compound & symmetry & system & functional & remark & result \\
\hline
anti-CdI2-type Ti2O & P-3m1, No. 164 & (10-10) slab, 12.9 Å slab & DFT (LDA) & - & electronic density of states near the Fermi level (within about 0.2 eV) 1.017 states/eV per atom \\
NaCoO2 & Pmmn, No. 59 & - & DFT (PBEsol) & - & electronic density of states near the Fermi level (within about 0.2 eV) 0.772 states/eV per atom; spin polarisation in the vicinity of the Fermi level -67.59 %; maximum local spin moment 0.565 Bohr magnetons \\
SnCuO2 & P4mm, No. 99 & nanosheet, 2-layer slab & PBE+U+D3 & doubtful & electronic density of states near the Fermi level (within about 0.2 eV) 0.287 states/eV per atom \\
TiMoSi4 & F222, No. 22 & (1 1 0) slab, 6.1 Å slab & DFT (PBE) & - & electronic density of states near the Fermi level (within about 0.2 eV) 0.618 states/eV per atom \\
K & Im-3m, No. 229 & (0 0 1) slab, 10.4 Å slab & WC & doubtful & electronic density of states near the Fermi level (within about 0.2 eV) 1.036 states/eV per atom \\
Ir2Ni & - & slab cut parallel to the (0001) plane, approximately 13 Å thick, {111} in cubic notation & LDA (VWN) & - & electronic density of states near the Fermi level (within about 0.2 eV) 1.670 states/eV per atom; maximum local spin moment 0.000 Bohr magnetons \\
GeSi2C2Sn & I-4m2 & (100) surface, 5.2 Å film & DFT (r2SCAN) & doubtful: the cells may differ in a second way, such as a distortion that only some of them made, so their differences needn't come from the stated change & electronic density of states near the Fermi level (within about 0.2 eV) 0.394 states/eV per atom \\
FeSn2 & I4/mcm, No. 140 & (1 0 1) slab, 8.1 Å slab & DFT (PBEsol) & not the ground state & electronic density of states near the Fermi level (within about 0.2 eV) 0.806 states/eV per atom; spin polarisation in the vicinity of the Fermi level -32.87 %; maximum local spin moment 2.085 Bohr magnetons \\